Computed values

## monoclinic C₅Cr₆ [C2/m, monoclinic]
r²SCAN results
shear elastic modulus: 123 GPa
modulus of elasticity: 305 GPa

## triclinic Ag₇Hg₃LiSe₈Sn₄TcTe₈ [P1, triclinic]
r2SCAN+rVV10 results
shear elastic modulus: 11 GPa
modulus of elasticity: 30 GPa

## La10Si8O3 [P6/mmm]
r²SCAN results
shear elastic modulus: 51 GPa
modulus of elasticity: 127 GPa

## tetragonal GaKTe₂ [I4/mcm, tetragonal]
r2SCAN+rVV10 results
shear elastic modulus: 15 GPa
modulus of elasticity: 38 GPa

## cubic NbOZr₃ [Pm-3m, cubic]
r²SCAN results
shear elastic modulus: 63 GPa
modulus of elasticity: 166 GPa

## orthorhombic Nb₂O₈W [Pmn2₁, orthorhombic]
r²SCAN results
shear elastic modulus: 60 GPa
modulus of elasticity: 160 GPa

## CsScHf3N5 [C2/m]
r2SCAN+rVV10 results
shear elastic modulus: 26 GPa
modulus of elasticity: 67 GPa

## SrHf2N3 [P-3m1]
r2SCAN+rVV10 results
shear elastic modulus: 145 GPa
modulus of elasticity: 351 GPa

## triclinic Se₃Te₆TlZn₈ [P1, triclinic]
r2SCAN+rVV10 results
shear elastic modulus: 22 GPa
modulus of elasticity: 57 GPa

## orthorhombic AlGd₃O₆ [Cmc2₁, orthorhombic]
r²SCAN results
shear elastic modulus: 65 GPa
modulus of elasticity: 170 GPa

## ScAlW3O12 [P213]
r²SCAN results
shear elastic modulus: 26 GPa
modulus of elasticity: 67 GPa

## tetragonal BFe₄P₂ [I4/mcm, tetragonal]
r²SCAN results
shear elastic modulus: 89 GPa
modulus of elasticity: 222 GPa

## rhombohedral CoCrNbNiO₆ [R-3, rhombohedral]
r2SCAN+rVV10 results
shear elastic modulus: 80 GPa
modulus of elasticity: 212 GPa

## tetragonal La₄NaPd₁₅ [P4/mmm, tetragonal]
r²SCAN results
shear elastic modulus: 42 GPa
modulus of elasticity: 113 GPa

## cubic CuIrPt₆Si₄ [P-43m, cubic]
r²SCAN results
shear elastic modulus: 72 GPa
modulus of elasticity: 194 GPa

## hexagonal CoEuP [P6₃/mmc, hexagonal]
r²SCAN results
shear elastic modulus: 45 GPa
modulus of elasticity: 115 GPa